Crystal	Space group	System	Theory	Remark	Result
amorphous InGaZnO<sub>4</sub> quenched at 3 K/ps	-	Ga atom (bonded to 5 O; to 4 O without the defect; 2.77 Å from the defect) at interstitial H (charge -1; as a hydroxyl; nearest metals Ga at 2.2 Å, In at 2.5 Å, Zn at 2.6 Å, Ga at 2.7 Å and Ga at 2.8 Å)	DFT-r2SCAN	such values missed their lab check; a learned potential made the glass; it may ionize in a larger cell; metals trap two of the electrons, and in HSE06 such forms are almost never as stable as charge +1; includes a lasting rearrangement of the glass; the sign means little, as η is near 1	C_Q (e²qQ/h) of ⁷¹Ga 21.1 MHz; asymmetry η<sub>Q</sub> of the quadrupole coupling tensor 0.94
interstitial H in amorphous In-Ga-Zn oxide (In:Ga:Zn = 2:1:2)	-	161-atom sample no. 2	DFT-HSE06	a learned potential made the glass; the activation energy is too high, to judge by measurements	macroscopic migration barrier, highest saddle on the easiest long-range path minus deepest-site energy, q = +1 1.54 eV
SiClI3 adsorbed on Si-terminated tetragonal WSi2(112)	-	-	optB88-vdW//rev-vdW-DF2	the same calculation in rev-vdW-DF2 missed its lab check on binding energies; an adsorbate has partly split	ΔG<sub>ads</sub> (harmonic approximation, 200 °C, 10 Pa) 0.01 eV; ΔG<sub>ads</sub> (harmonic approximation, 300 °C, 10 Pa) 0.27 eV; ΔG<sub>ads</sub> (harmonic approximation, 400 °C, 10 Pa) 0.53 eV
LaIrGe	I41md	r2SCAN structure	PBEsol + Boltzmann transport with a constant relaxation time	the same calculation in r2SCAN missed its lab check on Hall coefficients for a constant mean free path	normal Hall coefficient at 295 K (low field along a, negative for n-type conduction) 5.32 ×10⁻¹⁰ m³/C; low-field ordinary Hall coefficient R<sub>H</sub> at 295 K for B ∥ c -3.22 ×10⁻¹⁰ m³/C; ordinary Hall coefficient R<sub>0</sub> in the weak-field limit at 295 K, averaged over directions (negative for electron-like carriers) 2.47 ×10⁻¹⁰ m³/C